At the r²SCAN+rVV10 level, In<sub>2</sub>AlAsP<sub>2</sub> [No. 186] shows a volumetric mass density of 4.46 g/cc, a ΔE vs. competing phases of 37 meV atom⁻¹ and a cohesive energy E<sub>c</sub> of 3.64 eV per atom.
At the DFT (r2SCAN) level, Os2TaAl [Fm-3m] shows a volumetric mass density of 16.49 g/cc, a ΔE vs. competing phases of -185 meV atom⁻¹, a cohesive energy E<sub>c</sub> of 7.60 eV per atom and a density of states at the Fermi level of 0.03 per eV per atom.
According to r²SCAN+U, Mg<sub>7</sub>Mn<sub>2</sub>V<sub>3</sub>O<sub>12</sub> [No. 2] has a volumetric mass density of 4.43 g/cc and a ΔE vs. competing phases of 33 meV atom⁻¹.
At the r²SCAN+rVV10 level, La<sub>3</sub>Th<sub>9</sub>Sb<sub>13</sub>Te<sub>3</sub> [No. 146] shows a volumetric mass density of 8.70 g/cc, a ΔE vs. competing phases of 27 meV atom⁻¹ and a cohesive energy E<sub>c</sub> of 5.28 eV per atom.